Simulation summary

ordered Hf0.8Zr0.2S1.2Se0.8 [#156], substitutional arsenic on the selenium site (As(Se)) (site 2 of 4), 1 out of 12 | r²SCAN+D3(BJ) | theoretical energy of the lowest unoccupied state relative to the highest occupied state: 0.000 eV | theoretical largest energy gap near the Fermi level: 0.310 eV